Calculated properties

According to r2SCAN+D3(BJ)-ATM, Al₂ZnGeO₆ [R3, No. 146] has an atomic volume of 9.0 A^3/atom.
At the PBEsol level, In₂Ga₂As₃Sb [R3m, No. 160] shows a c33 of 111.5 GPa, a c44 of 26.79 GPa, a Poisson's ratio (Voigt–Reuss–Hill average) of 0.279, an estimated Vickers hardness (empirical correlation) of 4.463 GPa, an isotropic aggregate VP of 4.177 km s⁻¹ and an aggregate shear-wave velocity VS of 2.314 km s⁻¹.
According to PET-OMAD-S (machine-learned potential), the Mo-Al compound MoAl [Cmmm, No. 65] (remark: without LO-TO splitting) has a highest optical phonon frequency at Γ of 363 cm-1.
According to PBEsol, the Ru-Ni compound Ru₂Ni [P3̄m1, No. 164] (biaxial ε∥ = +0.8%, (0001) plane) has a DOS within ~0.2 eV of EF of 1.405 states/eV per atom, a mean Fermi velocity ⟨vF⟩ of 3.607 10⁵ m/s, a direction-averaged Drude plasma frequency of 7.342 eV, a basal-plane Drude plasma energy ħω_p of 7.950 eV, a Drude plasma frequency for light polarized along c of 5.942 eV and a directionally averaged resistivity–mean free path product of 4.380 10⁻¹⁶ Ω m².
At the HSE06 level, In2Al3As3Bi2 [Imm2] (on the lattice of In2Al3As3Sb2) shows a calculated smallest valence-to-conduction band gap at the same k-point of 0.434 eV.
At the rVV10 level, NOF [P2₁2₁2₁, No. 19] (at 4.5 gigapascals) (remark: doubtful: the cells may differ in a second way, such as a distortion that only some of them made, so their differences needn't come from the stated change) shows a mean nearest-neighbour (NN) spacing of 1.400 Å, a shortest center-to-vertex distance in the F coordination polyhedron of 1.989 Å and a distance from F to its farthest first-shell neighbor of 1.989 Å.
At the LDA level, the Ta-Pt compound TaPt₅ [C2/m, No. 12] (biaxial ε∥ = +3%, (001) plane) shows a DOS within ~0.2 eV of EF of 0.696 states/eV per atom.
According to r2SCAN, the W-Mo-Ru-Rh compound WMoRu₅Rh [Amm2, No. 38] has an electron-phonon coupling strength λ of 0.388 and an electronic mean free path ℓ at 300 K of 7.351 nm.
At the vdW-DF-cx level, the Hf-Ti-Pd compound Hf₃TiPd₂ [P4mm, No. 99] shows a DOS within ~0.4 eV of EF of 0.719 states/eV per atom.
According to HSE06, B19 TiPd (remark: without LO-TO splitting) has a highest optical phonon frequency at Γ of 245 cm-1.
At the r2SCAN+rVV10 level, inverse Heusler Mn₂RuSn shows an atomic volume of 15.5 A^3/atom.
At the rev-vdW-DF2 level, the Y-Pt-Pd-Zn compound Y₂Pt₃PdZn₂ [P3m1, No. 156] (remark: doubtful: it includes the strain energy of another functional's geometry) shows a formation energy from the elements of -0.94 eV per atom.
At the HSE06 level, Al4SbAs3 [P-43m] (remark: doubtful: it includes the strain energy of another functional's geometry) shows a ΔH_mix relative to AlAs (F4̄3m) and AlSb (F4̄3m) of 29.84 meV per atom.
According to PBEsol, the Mg-Ta-Ir-Zn compound MgTaIrZn [F4̄3m, No. 216] (remark: without LO-TO splitting) has a highest optical phonon frequency at Γ of 309 cm-1.
According to HSE06, KLi2CuO2 [I4/mmm] has a calculated smallest valence-to-conduction band gap at the same k-point of 4.562 eV.
According to PET-OMat-S (machine-learned potential), the Rh-Ni-Al compound RhNi₂Al₃ [P4/mmm, No. 123] has an atomic volume of 12.6 A^3/atom.
At the HSE06+D3(BJ) level, alpha-SnO [P4/nmm, No. 129] (-3% axial strain along [110] at fixed cross-section) (remark: without LO-TO splitting) shows a highest optical phonon frequency at Γ of 551 cm-1.
At the HSE06 level, In₅SnSb₃Te [P1, No. 1] (under uniaxial strain of -3.6% in the [010] direction) shows a calculated smallest valence-to-conduction band gap at the same k-point of 0.230 eV.
According to RPA@r2SCAN, LiInS2 [P-4m2] has a formation energy from the elements of -1.20 eV per atom.
According to r2SCAN+rVV10, the zirconium titanium telluride ZrTi₂Te₆ [P3̄1m, No. 162] has a formation energy from the elements of -0.90 eV per atom.
At the r2SCAN+SOC level, In2N [R-3m] shows an atomic volume of 17.3 A^3/atom.
According to r2SCAN, HfTi2 [P6/mmm] (on the lattice of HfZr2) has a DOS within ~0.2 eV of EF of 0.979 states/eV per atom, a mean Fermi velocity ⟨vF⟩ of 1.838 10⁵ m/s, a direction-averaged Drude plasma frequency of 1.553 eV, a basal-plane Drude plasma energy ħω_p of 1.595 eV, a Drude plasma frequency for light polarized along c of 1.464 eV and a directionally averaged resistivity–mean free path product of 42.23 10⁻¹⁶ Ω m².
According to HISS, the zirconium titanium nickel germanide ZrTiNi₂Ge₄ [P4mm, No. 99] (at 20 gigapascals) has an atomic volume of 13.4 A^3/atom.
According to HSE12s, the Sc-Hf-Ir compound Sc₂HfIr₂ [P3̄m1, No. 164] has an atomic volume of 19.7 A^3/atom.